DFT results

4H-SiC (P63mc), Al on Si's site next to interstitial O, 4H polytype, charge 0, spin 1/2, on the quasi-cubic site of Si, about Cs symmetry, nucleus: C with 3 Si at 1.86 to 1.88 Å and 1 Al at 1.97 Å, 3.07 Å from the atom with the most spin; DD-PBE0 on HSE06 geometries; isotropic ¹³C hyperfine coupling a: 30.3 MHz; axial ¹³C hyperfine coupling b (A∥ = a + 2b): 5.47 MHz; net spin on the atom (in its Voronoi cell): 0.054 electrons